Simulation summary

Calculations on Rb2LiAlF6 [No. 225] with r²SCAN yield a mass density of 4.02 g/cm³, a decomposition energy ΔEd (compound minus competing phases) of 20 meV atom⁻¹ and a cohesive energy of 4.64 eV atom⁻¹.